First-principles data

Formula  System  Method  Remark  Result
OH-covered monoclinic HfO2(-111) (2.3 terminal OH nm⁻², 2.3 bridging OH nm⁻²)  band of the bend of OH bonded to Hf (one mode per cell) at the reacting site before the step OH* + aniline → NHPh* + H2O, cell area 1.3 nm²  rev-vdW-DF2  not checked against measurements  infrared intensity (per cell, field normal to the surface) 23 km/mol
NH2/H-terminated Si(100)-(2×1) (one of each per dimer, all NH2 on the same side of the dimer row)  band of the Si-N stretch of NH2 bonded to Si (mixed with the motion of the slab's own bonds; 3 modes per cell) at the reacting site before the step N-H* + MoO2Cl2 → N-MoO2Cl* + HCl, cell area 1.2 nm²  r2SCAN+rVV10  not checked against measurements; this method's intensities are noisy on Si and Ge, and weak ones by twofold or more  infrared intensity (per cell, field normal to the surface) 37 km/mol
amorphous SiO2 with 4.1 OH per nm²  band of the bend of OH bonded to Si (the lower in wavenumber of 2 such; one mode per cell) at the reacting site after the step O-SiHCl2* + H2O → O-SiHCl(OH)* + HCl (earlier: SiHCl3 binds at O-H and loses Cl as HCl), 1.5 nm² cell  rev-vdW-DF2  not checked against measurements; one small patch, and a learned potential made the glass; the product may have lower forms  infrared intensity (per cell, field normal to the surface) 3.7 km/mol
hydroxylated α-Al2O3(0001), with 15.3 bridging OH per nm²  band of the O-H stretch of OH bonded to two Al (one mode per cell) at the reacting site after the step O-H* + MoOCl4 → O-MoOCl3* + HCl, 1.4 nm² cell  rev-vdW-DF2  not checked against measurements; the product may have lower forms  infrared intensity (per cell, field normal to the surface) 9.2 km/mol
a-Si3N4 with NH2 and NH surface densities of 4.3 and 4.3 nm⁻²  band of the bend of NH bonded to two Si (the highest in wavenumber of 3 such; one mode per cell), cell area 1.2 nm²  rev-vdW-DF2  not checked against measurements; one small patch, and a learned potential made the glass  infrared intensity (per cell, field normal to the surface) 1.6 km/mol
AlN(0001) with a full mixed monolayer on the first-layer Al atoms (75% NH2, 25% NH3)  band of the N-H stretch of hydrogen-bonded NH3 bonded to Al (the lower in wavenumber of 2 such; 3 modes per cell), cell area 1.0 nm²  GGA-PBEsol  not checked against measurements; the slab has an unscreened polarization field; rough, from few k-points  infrared intensity (per cell, summed over both in-plane directions) 5100 km/mol
Ge(100)-(2×1)-H phase with all dimers doubly occupied as H–Ge–Ge–H  band of the bend of GeH bonded to three Ge (8 modes per cell) at the reacting site after the step Ge-H* + Hf(NEtMe)4 → Ge-Hf(NEtMe)3* + HNEtMe, cell area 1.3 nm²  GGA-PBEsol  not checked against measurements; the product may have lower forms; rough, from few k-points  infrared intensity (per cell, summed over both in-plane directions) 4300 km/mol